We ran r2SCAN+rVV10 on the reaction Si2Cl6(g) → SiCl3* + SiCl3* (dissociative adsorption; the two halves go to opposite ends of two neighbouring dimers) at whichever two nearby dimer atoms give the lowest path (bare Ge and bare Ge) on clean Ge(001)-(2×1) (A = 2.56 nm² per surface cell) and found that its final-state Si–Ge bond length (shorter of the two bonds formed) is 2.36 angstrom and its length of the longer of the two newly formed Si–Ge bonds in the product is 2.37 angstrom.